| Compound | Case | Method | Remark | Arrhenius activation energy of the gaseous product's desorption step, 250 °C [eV] | log10[k_des(product) (s⁻¹)] at 250 °C |
|---|---|---|---|---|---|
| amorphous HfO2 with 6.7 F per nm² | reaction F* + Hf(MeCp)2Me(OMe) → OMe* + Hf(MeCp)2MeF (Hf(MeCp)2Me(OMe) = methoxo(methyl)bis(methylcyclopentadienyl)hafnium), 1.19 nm² cell, gas at 10 Pa | transition-state theory on ωB97M-V//r2SCAN+rVV10 | not checked against measurements; one patch of a glass that a learned potential made; the slab has a lower form | 1.22 | 7.6 |
| amorphous SiO2 with 4.1 OH per nm² | reaction C7H5O2* + H* → PhCOOH at a full inhibitor layer of benzoic acid (bound by PhCOOH + OH* → C7H5O2* + H2O; 3.4 per nm²), 1.45 nm² cell | transition-state theory on HSE06-D3(BJ)//r2SCAN+rVV10 | r2SCAN+rVV10 missed its lab check on layers' densities and losses; one patch of a glass that a learned potential made; the slab has a lower form; with estimated vibrations | 0.78 | 9.8 |